{"formula": "Cu13Pt2", "sg": "#2", "xc": "DFT (r2SCAN)", "D_calc [g/cm³]": 11.17, "formation energy ΔEcp relative to the most competing phases [meV atom⁻¹]": 22, "energy of cohesion [eV atom⁻¹]": 4.20, "density of states at the Fermi energy [per eV per atom]": 0.33}
{"formula": "Pd5Ge2", "sg": "#15", "xc": "DFT (r2SCAN)", "D_calc [g/cm³]": 10.46, "formation energy ΔEcp relative to the most competing phases [meV atom⁻¹]": 49, "energy of cohesion [eV atom⁻¹]": 4.47, "density of states at the Fermi energy [per eV per atom]": 0.30}
{"formula": "SnMgAg2Te4", "sg": "#82", "xc": "DFT (r2SCAN)", "D_calc [g/cm³]": 5.36, "formation energy ΔEcp relative to the most competing phases [meV atom⁻¹]": -1, "energy of cohesion [eV atom⁻¹]": 2.86}
{"formula": "ordered Mg0.5Cd0.5Te0.75Se0.25", "sg": "#115", "xc": "r2SCAN+rVV10", "D_calc [g/cm³]": 4.77, "formation energy ΔEcp relative to the most competing phases [meV atom⁻¹]": 22, "energy of cohesion [eV atom⁻¹]": 2.92}
{"formula": "V3Y2O9", "sg": "#4", "xc": "r2SCAN+U", "D_calc [g/cm³]": 4.94, "formation energy ΔEcp relative to the most competing phases [meV atom⁻¹]": 108}
{"formula": "Sr2Nb8O11", "sg": "I4/mmm", "xc": "DFT (r2SCAN)", "D_calc [g/cm³]": 6.53, "formation energy ΔEcp relative to the most competing phases [meV atom⁻¹]": 50, "energy of cohesion [eV atom⁻¹]": 6.62, "density of states at the Fermi energy [per eV per atom]": 0.34}
{"formula": "YbKSe2", "sg": "#166", "xc": "r2SCAN+rVV10", "D_calc [g/cm³]": 5.48, "formation energy ΔEcp relative to the most competing phases [meV atom⁻¹]": -31, "energy of cohesion [eV atom⁻¹]": 3.97, "density of states at the Fermi energy [per eV per atom]": 0.76}
{"formula": "Hf3Te2", "sg": "#139", "xc": "vdW-DF-cx", "D_calc [g/cm³]": 10.99, "formation energy ΔEcp relative to the most competing phases [meV atom⁻¹]": -6, "density of states at the Fermi energy [per eV per atom]": 0.47}